{"compound": "Ra₂ZrSnO₆", "space_group": "Fm3̄m", "system": "+2% biaxial strain in the (001) plane", "method": "PBEsol", "E_strained − E_unstrained [meV atom⁻¹]": 10.71, "avg. in-plane stress (+ = tension) [GPa]": 5.604}
{"compound": "CdZn₃S₄", "space_group": "Amm2", "system": "-0.8% biaxial strain in the (001) plane", "method": "Stillinger-Weber (force field)", "E_strained − E_unstrained [meV atom⁻¹]": 0.983, "avg. in-plane stress (+ = tension) [GPa]": -0.927}
{"compound": "Na₃H₂At", "space_group": "I4/mmm", "system": "-1% biaxial strain in the (001) plane", "method": "PET-MAD-S 1.6+D3(BJ) (machine-learned potential)", "E_strained − E_unstrained [meV atom⁻¹]": 0.650, "avg. in-plane stress (+ = tension) [GPa]": -0.525}
{"compound": "Ga₅Al₃Sb₄As₄", "space_group": "Amm2", "system": "-1.5% uniaxial strain along [100]", "method": "PBEsol", "E_strained − E_unstrained [meV atom⁻¹]": 1.731, "applied uniaxial stress (σ > 0 for tension) [GPa]": -1.452}
{"compound": "Si₅C₃", "space_group": "R3m", "system": "+2% uniaxial strain along [0001], other dimensions held", "method": "non-SCC DFTB (tight binding)", "remark": "doubtful: it relaxed to a cell whose proportions differ from the given one's by over 8%", "E_strained − E_unstrained [meV atom⁻¹]": 7.001, "applied uniaxial stress (σ > 0 for tension) [GPa]": 7.329}
{"compound": "half-Heusler TiCoSb", "space_group": "F4̄3m", "system": "-1% uniaxial strain along [110]", "method": "PBEsol", "E_strained − E_unstrained [meV atom⁻¹]": 1.041, "applied uniaxial stress (σ > 0 for tension) [GPa]": -2.031}
{"compound": "SnGeO₂", "space_group": "P4/nmm", "system": "-1% uniaxial strain along [100]", "method": "rVV10", "E_strained − E_unstrained [meV atom⁻¹]": 0.032, "applied uniaxial stress (σ > 0 for tension) [GPa]": -0.060}
{"compound": "zinc-blende GaSb", "space_group": "F4̄3m", "system": "+3.6% shear strain between [001] and [110]", "method": "PET-OMAD-S (machine-learned potential)", "E_strained − E_unstrained [meV atom⁻¹]": 4.015, "τ [GPa]": 1.252}
{"compound": "alpha-Li₂O", "system": "+1.6% biaxial strain in the (110) plane", "method": "PET-MAD-S 1.6+D3(BJ) (machine-learned potential)", "E_strained − E_unstrained [meV atom⁻¹]": 2.735, "avg. in-plane stress (+ = tension) [GPa]": 3.450}
{"compound": "NaLiIn₂Te₄", "space_group": "I4̄", "system": "+3% shear strain between [001] and [100]", "method": "r²SCAN", "E_strained − E_unstrained [meV atom⁻¹]": 1.308, "τ [GPa]": 0.387}
{"compound": "BSe", "space_group": "R-3m", "system": "+1% biaxial strain in the (0001) plane", "method": "LDA", "E_strained − E_unstrained [meV atom⁻¹]": 2.580, "avg. in-plane stress (+ = tension) [GPa]": 2.743}
{"compound": "2H-ScCuO₂", "space_group": "P6₃/mmc", "system": "-3% uniaxial strain along [1-100]", "method": "rigid-ion Morse (force field)", "E_strained − E_unstrained [meV atom⁻¹]": 7.227, "applied uniaxial stress (σ > 0 for tension) [GPa]": -6.051}
{"compound": "Mg₂ZnO₃", "space_group": "I4/mmm", "system": "+1.6% uniaxial strain along [001], other dimensions held", "method": "r²SCAN", "E_strained − E_unstrained [meV atom⁻¹]": 2.005, "applied uniaxial stress (σ > 0 for tension) [GPa]": 4.384}
{"compound": "TaMnIrAl", "space_group": "F-43m", "system": "+0.75% uniaxial strain along [111]", "method": "PBEsol", "E_strained − E_unstrained [meV atom⁻¹]": 0.796, "applied uniaxial stress (σ > 0 for tension) [GPa]": 2.505}
{"compound": "Sr₂Li₂CoO₂S₂", "space_group": "I4/mmm", "system": "+0.75% uniaxial strain along [001]", "method": "MACE-MPA-0 (machine-learned potential)", "remark": "doubtful: it relaxed to a cell whose proportions differ from the given one's by over 8%", "E_strained − E_unstrained [meV atom⁻¹]": 0.254, "applied uniaxial stress (σ > 0 for tension) [GPa]": 0.665}
{"compound": "GaAlPAs", "space_group": "R3m", "system": "-3% uniaxial strain along [0001], other dimensions held", "method": "GFN1-xTB (tight binding)", "E_strained − E_unstrained [meV atom⁻¹]": 8.161, "applied uniaxial stress (σ > 0 for tension) [GPa]": -4.029}
{"compound": "SrAl₄S₇", "space_group": "C2/c", "system": "+2% uniaxial strain along [010], other dimensions held", "method": "PBEsol", "E_strained − E_unstrained [meV atom⁻¹]": 1.811, "applied uniaxial stress (σ > 0 for tension) [GPa]": 1.200}
{"compound": "Mg₃ZnO₄", "space_group": "Pmm2", "system": "+3% biaxial strain in the (001) plane, other dimensions held", "method": "WC", "E_strained − E_unstrained [meV atom⁻¹]": 17.50, "avg. in-plane stress (+ = tension) [GPa]": 7.829}
{"compound": "Ba₂CaWO₆", "space_group": "C2/m", "system": "-1% uniaxial strain along [001]", "method": "LDA", "E_strained − E_unstrained [meV atom⁻¹]": 0.836, "applied uniaxial stress (σ > 0 for tension) [GPa]": -1.742}
{"compound": "antiperovskite Sr₃SnO", "system": "+0.8% uniaxial strain along [001]", "method": "AM05", "E_strained − E_unstrained [meV atom⁻¹]": 0.407, "applied uniaxial stress (σ > 0 for tension) [GPa]": 0.640}
{"compound": "SnGe₃Si₆", "space_group": "Imm2", "system": "-1.5% biaxial strain in the (100) plane", "method": "PBEsol", "E_strained − E_unstrained [meV atom⁻¹]": 4.985, "avg. in-plane stress (+ = tension) [GPa]": -2.343}
{"compound": "Ac2YTl3Te6", "space_group": "C2/m", "system": "+2% biaxial strain in the (010) plane", "method": "MACE-MPA-0 (machine-learned potential)", "E_strained − E_unstrained [meV atom⁻¹]": 5.145, "avg. in-plane stress (+ = tension) [GPa]": 1.028}
{"compound": "CsAlSeS", "space_group": "Ama2", "system": "-0.5% uniaxial strain along [001]", "method": "MACE-MPA-0 (machine-learned potential)", "E_strained − E_unstrained [meV atom⁻¹]": 0.030, "applied uniaxial stress (σ > 0 for tension) [GPa]": -0.050}
{"compound": "B₃PAsSb", "space_group": "P3m1", "system": "-2.25% biaxial strain in the (0001) plane", "method": "r²SCAN", "E_strained − E_unstrained [meV atom⁻¹]": 16.80, "avg. in-plane stress (+ = tension) [GPa]": -8.550}
{"compound": "SiC", "space_group": "Imm2", "system": "-1.5% biaxial strain in the (001) plane", "method": "GFN1-xTB (tight binding)", "E_strained − E_unstrained [meV atom⁻¹]": 7.479, "avg. in-plane stress (+ = tension) [GPa]": -6.619}
{"compound": "RbScGeCl₆", "space_group": "P312", "system": "-2.25% biaxial strain in the (10-10) plane, other dimensions held", "method": "GAM", "E_strained − E_unstrained [meV atom⁻¹]": 5.253, "avg. in-plane stress (+ = tension) [GPa]": -0.887}
{"compound": "In₅As₃SO₂", "space_group": "Pmm2", "system": "+1.6% uniaxial strain along [100]", "method": "r2SCAN+rVV10", "E_strained − E_unstrained [meV atom⁻¹]": 1.575, "applied uniaxial stress (σ > 0 for tension) [GPa]": 1.218}
{"compound": "AgPbSeF", "space_group": "P4/nmm", "system": "-0.5% biaxial strain in the (001) plane", "method": "CHGNet 0.3.0 (machine-learned potential)", "E_strained − E_unstrained [meV atom⁻¹]": 0.184, "avg. in-plane stress (+ = tension) [GPa]": -0.273}
{"compound": "SiGeO4", "space_group": "P1", "system": "+1% biaxial strain in the (100) plane, other dimensions held", "method": "rigid-ion Morse (force field)", "remark": "doubtful", "E_strained − E_unstrained [meV atom⁻¹]": 1.235, "avg. in-plane stress (+ = tension) [GPa]": 1.424}
{"compound": "HgSb₂Se₂Cl₂", "space_group": "C2/m", "system": "+1.6% biaxial strain in the (001) plane", "method": "optB88-vdW", "E_strained − E_unstrained [meV atom⁻¹]": 1.911, "avg. in-plane stress (+ = tension) [GPa]": 0.671}
{"compound": "Sr₂MgZn", "space_group": "P4/mmm", "system": "+2.25% shear strain between [100] and [001]", "method": "PET-OMat-S (machine-learned potential)", "E_strained − E_unstrained [meV atom⁻¹]": 1.020, "τ [GPa]": 0.430}
{"compound": "ZrSiO4", "space_group": "I41/amd", "system": "+1.5% biaxial strain in the (110) plane", "method": "PBEsol", "E_strained − E_unstrained [meV atom⁻¹]": 4.777, "avg. in-plane stress (+ = tension) [GPa]": 4.637}